DFT results

## CdZn3S4 in Amm2
SevenNet-l3i5 (machine-learned potential) results
enthalpy of formation: -0.71 eV atom⁻¹

## D019 V3Sn in P63/mmc
DFT-LDA results
remark: doubtful: it includes the strain energy of another functional's geometry
enthalpy of formation: -0.04 eV atom⁻¹
lab value: V3Sn (cubic, Pm-3n): formation enthalpy = -66.9 kJ/mol (298 K)

## ordered PdNiGe$_{0.5}$Si$_{1.5}$ in Pm, no. 6
PET-OMat-S (machine-learned potential) results
enthalpy of formation: -0.44 eV atom⁻¹

## Zn$_{3}$SSe$_{2}$ in Immm, no. 71
rev-vdW-DF2 results
enthalpy of formation: -0.50 eV atom⁻¹

## CdHgZnS$_{3}$ in Imm2, no. 44
DFT (PBEsol) results
enthalpy of formation: -0.52 eV atom⁻¹

## ordered Cd$_{0.5}$Hg$_{0.5}$Te in P3m1, no. 156
vdW-DF-cx results
enthalpy of formation: -0.18 eV atom⁻¹

## Nb2ZrN3 in P2/m
r2SCAN meta-GGA results
enthalpy of formation: -1.43 eV atom⁻¹

## GeSc$_{4}$Te$_{7}$ in P$\bar{3}$m1, no. 164
r2SCAN meta-GGA results
remark: doubtful: it includes the strain energy of another functional's geometry
enthalpy of formation: -1.15 eV atom⁻¹

## ordered RbTa$_{0.5}$Nb$_{0.5}$O$_{3}$ in Fm$\bar{3}$m, no. 225
DFT (PBEsol) results
enthalpy of formation: -2.63 eV atom⁻¹

## PtNi$_{3}$ in P2/m, no. 10
DFT (PBE) results
enthalpy of formation: 0.05 eV atom⁻¹

## SiGe in Imm2
MACE-MPA-0 (machine-learned potential) results
enthalpy of formation: 0.01 eV atom⁻¹

## Ti$_{2}$Ru$_{4}$IrAl$_{3}$ in P4mm, no. 99
PET-OMat-S (machine-learned potential) results
enthalpy of formation: -0.79 eV atom⁻¹

## Sn2ZnO3 in C2/m
LAK results
enthalpy of formation: -1.46 eV atom⁻¹

## ordered WSe$_{1.5}$Te$_{0.5}$ in Pmc2$_{1}$, no. 26
PET-OMat-S+D3(BJ) (machine-learned potential) results
enthalpy of formation: -0.42 eV atom⁻¹

## Hf3ZrO8 in Pmm2
SevenNet-l3i5+D3(BJ) (machine-learned potential) results
enthalpy of formation: -3.53 eV atom⁻¹

## VTiGe2 in Cmmm
PET-OMAD-S (machine-learned potential) results
enthalpy of formation: -0.34 eV atom⁻¹